Computed values

compound; system; functional; result
H-covered Si(110) with one adatom bound to each topmost Si; etch step (*Si)(*SiH)2SiH + NH3(g) → (*SiH)2SiH(NH2) + *SiH (NH3 breaking the Si-Si back bond), 1.25 nm² surface cell; r2SCAN+rVV10; "length of the new silicon–nitrogen bond in the reaction product 1.72 Å; length of the new silicon–hydrogen bond in the reaction product 1.49 Å"
β-Si3N4(0001) surface terminated with 6.0 Si-H and 6.0 NH groups per nm²; reaction Si-H* + SiMe3(NMe2) → Si-NMe2* + SiHMe3 (SiMe3(NMe2) = (dimethylamino)trimethylsilane), 1.50 nm² supercell; r2SCAN+rVV10; d_Si-N (new bond, product state) 1.72 Å